Calculated properties

GGA-PBE run on InGa3Al2P6 in P3m1, #156 finished: compression modulus = 75 GPa
PET-MAD-S 1.6+D3(BJ) (machine-learned potential) run on Al2B3As2P3 in Cm, #8 finished: compression modulus = 107 GPa
PET-OMAD-S (machine-learned potential) run on Al8Sb7As in Fmm2 finished: compression modulus = 53 GPa
SevenNet-l3i5 (machine-learned potential) run on ordered Mg0.75Zn0.25S in Pm-3m, #221 finished: compression modulus = 75 GPa
PET-OMat-S+D3(BJ) (machine-learned potential) run on K4SnI6 in Pbam, #55 finished: compression modulus = 13 GPa
PET-OMat-S (machine-learned potential) run on ordered Ge0.7Si0.3 in Imm2, #44 finished: compression modulus = 65 GPa
GGA-PBEsol run on ordered GeS0.2Te0.8 in Cm, #8 finished: compression modulus = 45 GPa
EAM (force field) run on TaWMo2 in Cmm2 finished: compression modulus = 258 GPa
PET-OMat-S (machine-learned potential) run on Hf3ZrGe2Si6 in C2 finished: compression modulus = 124 GPa
GGA-PBEsol run on Ta2BP in R-3m, #166 finished: compression modulus = 222 GPa
MACE-MPA-0+D3(BJ) (machine-learned potential) run on HfZrGeTiO8 in I-4, #82 finished: compression modulus = 225 GPa
LDA run on GeBi2Se2Te2 in R3m finished: compression modulus = 44 GPa
LDA run on Sn3PbSe2Te2 in I4/mmm, #139 finished: compression modulus = 52 GPa
PET-MAD-S 1.6 (machine-learned potential) run on Ga4Al4Sb7As in R3m finished: compression modulus = 52 GPa
PBE+SOC run on ordered CuBr0.25Cl0.75 in P-43m, #215 finished: compression modulus = 47 GPa
GGA-PBEsol run on K4Se3S3 in P1 finished: compression modulus = 17 GPa